Calculated properties

monoclinic NiCoGeSi (100) surface [P2<sub>1</sub>], slab thickness = 9.0 Å
functional: r2SCAN
density of states within about 0.2 eV of the Fermi level: 0.595 states/eV per atom

LaCoSi [P4/nmm], neutral H interstitial, 24-atom cell
functional: PBEsol
remark: doubtful
net spin moment of the cell: 1.748 μB